First-principles data

gas-phase dissociative ionization e⁻ + InMe2(OSiH3) → InMe2 + SiH3O⁺ (rearranged) + 2 e⁻ by B2GP-PLYP-D3(BJ)//ωB97X-D3(BJ) (remark: not checked against measurements) -> thermochemical threshold at 0 K 10.48 eV
gas-phase dissociative ionization e⁻ + SeH(SiMe3) → Se(SiMe3)⁺ + H + 2 e⁻ by CCSD(T)//ωB97X-D3(BJ) (remark: not checked against measurements) -> thermochemical threshold at 0 K 11.75 eV